Simulation summary

the aqueous half-reaction [Cu(C3H6NO2)(H2O)4]⁺ + e⁻ ⇌ [Cu(C3H6NO2)(H2O)] + 3 H2O, ligand, in any protonation state: β-alaninate / r2SCAN-D4/SMD//B3LYP-D4 with no outer waters and a literature proton hydration energy (remark: the same calculation in ωB97M-V/SMD missed its lab check; the method's mean absolute error on like measurements is 0.26 V) / standard reduction potential vs SHE -0.13 V
reduction [TiF(OH)<sub>4</sub>]⁻ + H<sub>2</sub>O + H⁺ + e⁻ = [TiF(OH)<sub>3</sub>(H<sub>2</sub>O)<sub>2</sub>]⁻ in aqueous solution / LC-ωPBE-D3(BJ)/SMD//B3LYP-D4 with no outer waters (remark: the same calculation in ωB97M-V/SMD missed its lab check; the method's mean absolute error on like measurements is 0.44 V) / standard reduction potential vs SHE -0.51 V
electrode reaction [WO<sub>2</sub>F<sub>2</sub>(OH)<sub>2</sub>]²⁻ + e⁻ ⇄ [WO<sub>2</sub>F<sub>2</sub>(OH)<sub>2</sub>]³⁻ (aqueous) / PBE0-D3(BJ)/SMD//B3LYP-D4 with 12 explicit outer waters (remark: the method's mean absolute error on like measurements is 0.19 V; a structure keeps a stray imaginary mode) / standard reduction potential vs SHE -1.49 V
the aqueous half-reaction [WO2F3(H2O)]⁻ + e⁻ ⇌ [WOF3(OH)2]²⁻ / PBE0-D3(BJ)/SMD//B3LYP-D4 with 12 explicit outer waters (remark: the method's mean absolute error on like measurements is 0.19 V) / standard reduction potential vs SHE -0.97 V
the aqueous half-reaction [GeF(OH)4]⁻ + 2 H⁺ + 2 e⁻ ⇌ [GeF(OH)2]⁻ + 2 H2O / ωB97M-V/SMD//B3LYP-D4 with 12 explicit outer waters (remark: the method's mean absolute error on like measurements is 0.19 V) / standard reduction potential vs SHE -0.18 V
the aqueous half-reaction [WO2Cl(OH)(H2O)2] + e⁻ ⇌ [WOCl(OH)3(H2O)]⁻ / ωB97M-V/SMD//B3LYP-D4 with 12 explicit outer waters (remark: the method's mean absolute error on like measurements is 0.19 V) / standard reduction potential vs SHE -0.39 V
aqueous half-reaction [WO<sub>2</sub>Cl<sub>2</sub>(OH)<sub>2</sub>]²⁻ + H⁺ + e⁻ ⇌ [WOCl<sub>2</sub>(OH)<sub>3</sub>]²⁻ / ωB97M-V/C-PCM//B3LYP-D4 with no outer waters (remark: the same calculation in ωB97M-V/SMD missed its lab check) / standard reduction potential vs SHE -0.54 V
aqueous half-reaction [VOF<sub>2</sub>(H<sub>2</sub>O)<sub>3</sub>] + H⁺ + e⁻ ⇌ [VF<sub>2</sub>(OH)(H<sub>2</sub>O)<sub>3</sub>] / ωB97M-V/SMD//B3LYP-D4 with 12 explicit outer waters (remark: the method's mean absolute error on like measurements is 0.19 V) / standard reduction potential vs SHE 0.67 V